First-principles data

At the r²SCAN level, orthorhombic VMoC [Pca2_1, orthorhombic] shows a volume of 12 Å³ per atom.